DFT results

Ba3MgNb32O56 (space group Pm) | r²SCAN | total magnetic moment per atom: 0.00 μB per atom
Hf5GaGe3 (space group P63/mcm), (10-10) surface | r²SCAN | surface energy σ: 1.68 J m⁻²
AlW2O6 (space group P42/mnm) | r²SCAN | maximum atomic magnetic moment μ_max: 0.16 Bohr magnetons | magnetisation μ0M: 0.00 T | magnetic energy difference ΔE = E_other − EFM (lowest-energy other order): -17.5 meV per magnetic atom
(001) CaIr2Si2 surface (space group I4/mmm) | r²SCAN | surface energy σ: 1.35 J m⁻²
La3InSe6 (space group Cmc2_1) | r²SCAN+rVV10 | ρ_calc: 5.56 g/cm^3 | energy relative to competing phases: 27 meV per atom | cohesive energy (E_coh): 5.07 eV/atom
gahnite (zinc aluminate) | r²SCAN | ε_elec from r2SCAN: 3.22
SnF3 (space group C2/c) | r²SCAN | ρ_calc: 4.64 g/cm^3 | energy relative to competing phases: -16 meV per atom | cohesive energy (E_coh): 4.08 eV/atom
NaGaGeO4 (space group Pna2_1) | HSE06 | calculated bandgap: 5.20 eV
(0001) BSCl surface (space group P-3m1) | r²SCAN+rVV10 | surface energy σ: 0.14 J m⁻²
NdTmO2Te (space group I4mm) | r²SCAN | bulk modulus: 84 GPa
HfSn2S6 (space group P-31m), Ga at the Sn position (Ga_Sn) | r²SCAN+rVV10, against HSE06's band edges (remark: relaxed again to a c axis 13% shorter than its try's) | acceptor ionisation energy (EA − EV): 0.53 eV | deepest defect level measured from the nearest band edge: 0.53 eV | acceptor-related emission peak energy: 0.28 eV | classical energy barrier to non-radiative capture at the defect: 0.03 eV
La2PaO3Te2 (space group P4/nmm) | r²SCAN | ρ_calc: 7.71 g/cm^3 | energy relative to competing phases: 68 meV per atom | cohesive energy (E_coh): 6.40 eV/atom | electronic density of states at the Fermi level N(EF): 0.12 per eV per atom